Relaxed structures from a DFT study of F on O's site next to Sr on Zr's site in ZrO2 (P21/c)

They can include metastable forms and reference structures, such as a clean host or a free molecule. Learned potentials proposed many of the starting structures, and made any amorphous part.

A periodic cell (FO95SrZr47, charge -1), relaxed in HSE06:
144
Lattice="-4.2653 -10.3944 -5.2491 4.2653 -10.3944 5.2491 -11.1837 5.1972 5.2491" pbc="T T T"
Zr -3.352 -10.168 -3.709
O -4.954 -9.083 -2.702
O -4.499 -11.747 -2.45
O -4.49 -6.554 -2.514
O -2.616 -14.701 -1.828
O -7.773 -9.525 -1.839
O -2.602 -9.496 -1.831
O -2.637 -4.296 -1.829
Zr -6.052 -10.613 -1.517
Zr -6.082 -5.459 -1.546
Zr -3.809 -13.22 -1.074
Zr -8.97 -8.029 -1.098
Zr -3.824 -8.024 -1.094
O -2.082 -17.318 -0.797
O -7.248 -12.108 -0.808
O -2.127 -12.087 -0.78
O -12.398 -6.903 -0.789
O -7.251 -6.941 -0.807
O -2.12 -6.901 -0.793
O -5.387 -14.33 -0.116
O -0.25 -14.305 -0.116
O -10.534 -9.136 -0.118
O -5.403 -9.141 -0.108
O -0.225 -9.126 -0.127
O -5.422 -3.96 -0.129
O -10.502 -3.936 -0.116
O -0.257 -3.94 -0.105
O -0.084 -19.365 0.047
O -4.934 -11.661 0.141
O -10.068 -6.469 0.124
O -4.93 -6.469 0.106
O -3.062 -13.89 0.807
O -8.207 -8.687 0.796
O -3.087 -8.684 0.79
O -13.229 -3.55 0.79
O -8.205 -3.467 0.814
O -3.076 -3.505 0.784
Zr -1.315 -17.983 1.096
Zr -6.5 -12.778 1.1
Zr -1.351 -12.773 1.088
Zr -11.647 -7.58 1.098
Zr -6.494 -7.585 1.097
Zr -1.361 -7.582 1.096
Zr -11.616 -2.381 1.116
Zr -6.506 -2.363 1.107
Zr -1.302 -2.433 1.181
Zr -4.267 -15.377 1.537
Zr 0.909 -15.364 1.517
Zr -9.405 -10.176 1.538
Zr -4.261 -10.183 1.535
Zr 0.893 -10.175 1.503
Zr -9.397 -4.981 1.526
Zr -4.252 -4.989 1.525
Zr 0.919 -4.993 1.522
Zr -4.24 0.216 1.515
O -2.559 -16.484 1.826
O -7.693 -11.291 1.833
O -2.561 -11.295 1.832
O -7.672 -6.067 1.795
O -2.549 -6.093 1.84
O -7.691 -0.87 1.822
O -2.52 -0.903 1.785
O -12.835 -6.111 1.856
O -0.707 -14.288 2.506
O -5.819 -14.249 2.511
O -5.834 -9.058 2.508
O -0.84 -9.058 2.465
O -10.971 -9.04 2.512
O -10.953 -3.863 2.517
O -5.814 -3.859 2.489
O -0.673 -3.876 2.523
O -5.824 1.334 2.507
O -0.235 -11.774 2.736
O -10.497 -6.522 2.74
O -5.355 -6.54 2.722
O -0.22 -6.527 2.745
O -5.368 -1.331 2.737
O -5.352 -16.935 2.759
O -10.499 -11.663 2.764
O -5.369 -11.728 2.756
O -10.509 -1.333 2.757
O -8.616 -14.705 3.428
O -3.51 -14.717 3.437
O -8.639 -9.506 3.408
O -3.527 -9.531 3.439
O 1.391 -9.485 3.355
O -8.639 -4.315 3.422
O -3.494 -4.311 3.413
O -8.652 0.903 3.416
Zr -6.929 -15.809 3.733
Zr -12.078 -10.609 3.738
Zr -6.925 -10.602 3.726
Zr -1.78 -10.595 3.705
Zr -12.075 -5.422 3.722
Zr -6.925 -5.419 3.709
Zr -1.797 -5.428 3.735
Zr -12.092 -0.221 3.727
Zr -6.941 -0.208 3.717
Zr 0.323 -13.295 4.139
Zr -9.835 -8.013 4.147
Zr -4.702 -8.013 4.15
Zr 0.424 -8.001 4.149
Zr -4.695 -2.821 4.143
Zr -9.865 2.402 4.142
Zr -9.792 -13.187 4.164
Zr -4.687 -13.203 4.157
Zr -9.831 -2.82 4.157
O -8.097 -6.948 4.384
O -2.982 -6.922 4.448
O -8.126 -1.699 4.438
F 2.102 -12.262 4.468
O -8.109 -12.079 4.476
O -2.966 -12.114 4.451
O -6.258 -9.133 5.132
O -1.126 -9.137 5.146
O -6.259 -3.931 5.099
O -10.989 -6.47 5.339
O -5.796 -6.444 5.313
O -5.784 -11.652 5.378
O -0.638 -11.676 5.357
O -10.941 -11.602 5.366
O -0.682 -6.449 5.386
O -10.957 -1.267 5.369
O -5.793 -1.261 5.364
O -10.93 3.832 5.503
O -9.075 -8.727 6.01
O 1.229 -8.701 6.038
O -9.066 -3.48 6.042
O -3.919 -3.497 6.017
O -9.069 1.674 6.035
O -3.949 -8.67 6.052
Zr -7.369 -7.553 6.337
Zr -7.349 -2.364 6.341
Zr -2.234 -7.579 6.359
Zr -5.151 -10.157 6.785
Zr -5.124 -4.988 6.769
O -8.656 -6.154 6.91
O -8.585 -11.305 7.097
O -3.375 -6.056 7.065
O -8.567 -0.894 7.085
O -6.545 -3.724 7.688
O -6.749 -9.086 7.767
O -6.098 -6.624 7.873
Sr -7.797 -5.298 8.987

A periodic cell (FO95SrZr47, charge -1), relaxed in DD-r2SCAN (20.6% exact exchange):
144
Lattice="-4.2734 -10.3983 -5.2344 4.2734 -10.3983 5.2344 -11.1317 5.1992 5.2344" pbc="T T T"
Zr -3.356 -10.177 -3.701
O -4.955 -9.08 -2.691
O -4.485 -11.75 -2.454
O -4.475 -6.556 -2.516
O -2.632 -14.735 -1.799
O -7.773 -9.555 -1.813
O -2.618 -9.525 -1.805
O -2.651 -4.324 -1.805
Zr -6.036 -10.61 -1.516
Zr -6.065 -5.453 -1.542
Zr -3.801 -13.218 -1.074
Zr -8.946 -8.026 -1.097
Zr -3.816 -8.02 -1.094
O -2.052 -17.363 -0.83
O -7.205 -12.14 -0.834
O -2.101 -12.118 -0.804
O -7.209 -6.97 -0.832
O -12.342 -6.932 -0.81
O -2.095 -6.928 -0.817
O -5.376 -14.337 -0.112
O -0.252 -14.315 -0.111
O -10.507 -9.141 -0.112
O -5.391 -9.146 -0.104
O -0.23 -9.131 -0.123
O -5.41 -3.96 -0.123
O -10.475 -3.938 -0.112
O -0.259 -3.944 -0.1
O -0.087 -19.376 0.049
O -4.907 -11.662 0.131
O -10.026 -6.467 0.115
O -4.905 -6.465 0.098
O -3.069 -13.865 0.826
O -8.196 -8.659 0.815
O -3.091 -8.657 0.808
O -13.202 -3.523 0.81
O -3.078 -3.476 0.802
O -8.195 -3.44 0.833
Zr -1.305 -17.994 1.092
Zr -6.472 -12.787 1.095
Zr -1.339 -12.784 1.083
Zr -11.604 -7.587 1.093
Zr -6.466 -7.59 1.093
Zr -1.348 -7.586 1.089
Zr -11.571 -2.385 1.11
Zr -6.478 -2.367 1.102
Zr -1.291 -2.435 1.172
Zr -4.248 -15.387 1.529
Zr 0.913 -15.375 1.51
Zr -9.369 -10.183 1.531
Zr -4.239 -10.19 1.528
Zr 0.896 -10.185 1.501
Zr -9.361 -4.987 1.52
Zr -4.233 -4.994 1.519
Zr 0.923 -4.998 1.517
Zr -4.221 0.213 1.507
O -2.483 -0.873 1.748
O -2.52 -16.457 1.793
O -7.639 -11.265 1.8
O -2.524 -11.271 1.801
O -12.77 -6.086 1.826
O -2.511 -6.064 1.809
O -7.619 -6.039 1.765
O -7.638 -0.842 1.793
O -5.797 -14.25 2.508
O -0.699 -14.291 2.504
O -5.809 -9.057 2.505
O -10.934 -9.041 2.511
O -0.832 -9.05 2.461
O -10.914 -3.861 2.514
O -5.792 -3.857 2.488
O -0.664 -3.872 2.52
O -5.802 1.338 2.505
O -5.316 -16.943 2.741
O -0.216 -11.785 2.716
O -10.448 -11.669 2.747
O -5.332 -11.734 2.739
O -10.446 -6.526 2.725
O -5.318 -6.543 2.707
O -0.197 -6.53 2.728
O -10.456 -1.334 2.741
O -5.33 -1.333 2.72
O -8.595 -14.736 3.439
O -3.502 -14.749 3.448
O -3.516 -9.559 3.449
O 1.353 -9.553 3.391
O -8.616 -9.536 3.419
O -8.617 -4.344 3.438
O -3.487 -4.338 3.424
O -8.628 0.878 3.427
Zr -6.89 -15.808 3.72
Zr -12.024 -10.608 3.724
Zr -6.885 -10.6 3.714
Zr -1.754 -10.592 3.694
Zr -12.021 -5.418 3.71
Zr -6.887 -5.415 3.699
Zr -1.771 -5.424 3.722
Zr -12.038 -0.215 3.714
Zr -6.901 -0.203 3.706
Zr 0.341 -13.292 4.126
Zr -9.75 -13.187 4.15
Zr -4.655 -13.201 4.143
Zr -9.787 -8.01 4.134
Zr -4.669 -8.01 4.135
Zr 0.441 -8.003 4.133
Zr -9.786 -2.814 4.146
Zr -4.664 -2.816 4.13
Zr -9.818 2.41 4.129
O -8.032 -6.979 4.345
F 2.15 -12.309 4.42
O -8.044 -12.111 4.437
O -2.916 -12.144 4.414
O -2.934 -6.948 4.411
O -8.062 -1.728 4.401
O -6.223 -9.138 5.122
O -1.112 -9.14 5.137
O -6.227 -3.934 5.091
O -0.604 -11.675 5.333
O -10.879 -11.606 5.342
O -10.925 -6.469 5.319
O -5.747 -6.443 5.293
O -10.894 -1.263 5.344
O -5.745 -1.258 5.34
O -5.734 -11.652 5.353
O -0.647 -6.449 5.361
O -10.866 3.836 5.475
O -9.04 -8.701 6.014
O 1.228 -8.669 6.047
O -3.899 -3.47 6.021
O -9.034 1.702 6.041
O -3.929 -8.646 6.054
O -9.039 -3.449 6.058
Zr -7.315 -7.56 6.316
Zr -2.199 -7.586 6.339
Zr -7.299 -2.369 6.324
Zr -5.107 -10.165 6.764
Zr -5.083 -4.993 6.75
O -8.576 -6.121 6.861
O -3.318 -6.032 7.022
O -8.492 -0.863 7.039
O -8.51 -11.282 7.052
O -6.702 -9.084 7.749
O -6.501 -3.722 7.671
O -6.044 -6.626 7.848
Sr -7.745 -5.297 8.966

A periodic cell (FO95SrZr47, charge -1), relaxed in r2SCAN:
144
Lattice="-4.2817 -10.4501 -5.2588 4.2817 -10.4501 5.2588 -11.1779 5.2251 5.2588" pbc="T T T"
Zr -3.365 -10.224 -3.72
O -4.973 -9.125 -2.706
O -4.494 -11.809 -2.464
O -4.485 -6.59 -2.527
O -2.639 -14.811 -1.803
O -7.798 -9.605 -1.817
O -2.625 -9.576 -1.809
O -2.659 -4.349 -1.808
Zr -6.054 -10.668 -1.52
Zr -6.084 -5.485 -1.548
Zr -3.815 -13.289 -1.08
Zr -8.979 -8.07 -1.104
Zr -3.83 -8.064 -1.101
O -2.059 -17.451 -0.837
O -7.23 -12.203 -0.841
O -2.107 -12.182 -0.813
O -12.384 -6.969 -0.819
O -7.234 -7.008 -0.839
O -2.101 -6.966 -0.826
O -5.399 -14.409 -0.113
O -0.257 -14.387 -0.113
O -10.548 -9.188 -0.114
O -5.414 -9.192 -0.106
O -0.234 -9.177 -0.124
O -10.517 -3.958 -0.113
O -5.433 -3.981 -0.125
O -0.263 -3.964 -0.101
O -0.091 -19.473 0.047
O -4.922 -11.719 0.132
O -10.058 -6.498 0.117
O -4.919 -6.497 0.099
O -3.081 -13.931 0.835
O -8.226 -8.7 0.823
O -3.104 -8.697 0.816
O -13.251 -3.537 0.819
O -8.225 -3.454 0.841
O -3.09 -3.491 0.81
Zr -1.31 -18.08 1.099
Zr -6.494 -12.846 1.102
Zr -1.343 -12.843 1.09
Zr -11.644 -7.62 1.101
Zr -6.489 -7.624 1.1
Zr -1.353 -7.619 1.096
Zr -11.612 -2.392 1.117
Zr -6.501 -2.374 1.109
Zr -1.295 -2.443 1.179
Zr -4.267 -15.459 1.534
Zr 0.913 -15.446 1.516
Zr -9.406 -10.23 1.536
Zr -4.258 -10.236 1.533
Zr 0.897 -10.231 1.506
Zr -9.398 -5.007 1.525
Zr -4.252 -5.014 1.523
Zr 0.922 -5.018 1.521
Zr -4.239 0.217 1.512
O -2.532 -16.537 1.797
O -7.669 -11.319 1.804
O -2.534 -11.323 1.804
O -12.816 -6.113 1.829
O -7.649 -6.067 1.769
O -2.523 -6.092 1.813
O -2.495 -0.875 1.753
O -7.668 -0.844 1.797
O -0.709 -14.362 2.514
O -5.824 -14.321 2.519
O -10.979 -9.086 2.522
O -5.836 -9.101 2.516
O -0.842 -9.093 2.473
O -10.96 -3.879 2.525
O -5.82 -3.875 2.498
O -0.674 -3.891 2.532
O -5.829 1.345 2.516
O -0.215 -11.844 2.73
O -10.483 -6.56 2.739
O -5.337 -6.577 2.721
O -0.198 -6.563 2.741
O -5.35 -1.34 2.734
O -5.335 -17.028 2.755
O -5.35 -11.793 2.752
O -10.485 -11.729 2.761
O -10.493 -1.341 2.756
O -8.651 -9.587 3.44
O 1.357 -9.602 3.408
O -3.504 -4.363 3.445
O -8.663 0.88 3.448
O -8.632 -14.814 3.461
O -3.519 -14.825 3.469
O -3.532 -9.609 3.469
O -8.652 -4.368 3.458
Zr -6.918 -15.892 3.74
Zr -12.07 -10.666 3.744
Zr -6.912 -10.657 3.733
Zr -1.762 -10.649 3.713
Zr -1.781 -5.455 3.742
Zr -12.067 -5.449 3.729
Zr -6.914 -5.446 3.717
Zr -12.084 -0.22 3.733
Zr -6.928 -0.208 3.725
Zr 0.334 -13.362 4.143
Zr 0.434 -8.046 4.15
Zr -4.688 -2.835 4.147
Zr -9.86 2.418 4.146
Zr -9.791 -13.256 4.168
Zr -4.679 -13.272 4.16
Zr -9.829 -8.055 4.151
Zr -4.692 -8.055 4.152
Zr -9.828 -2.833 4.163
F 2.152 -12.371 4.436
O -2.933 -12.206 4.43
O -8.067 -7.015 4.361
O -2.95 -6.986 4.427
O -8.096 -1.739 4.417
O -8.077 -12.175 4.453
O -6.256 -9.183 5.144
O -6.258 -3.954 5.114
O -1.126 -9.186 5.16
O -10.967 -6.501 5.345
O -5.77 -6.475 5.318
O -10.92 -11.663 5.369
O -5.758 -11.708 5.379
O -0.61 -11.733 5.358
O -0.654 -6.481 5.387
O -10.935 -1.269 5.37
O -5.768 -1.264 5.366
O -10.908 3.857 5.501
O -9.08 -8.74 6.047
O -3.951 -8.687 6.087
O 1.225 -8.71 6.079
O -9.078 -3.464 6.089
O -3.921 -3.484 6.054
O -9.073 1.713 6.074
Zr -7.347 -7.593 6.347
Zr -2.213 -7.619 6.371
Zr -7.331 -2.375 6.354
Zr -5.136 -10.211 6.794
Zr -5.111 -5.014 6.778
O -8.614 -6.147 6.888
O -8.549 -11.334 7.08
O -3.34 -6.059 7.05
O -8.531 -0.865 7.068
O -6.539 -3.742 7.706
O -6.74 -9.129 7.784
O -6.072 -6.66 7.885
Sr -7.78 -5.327 9.006
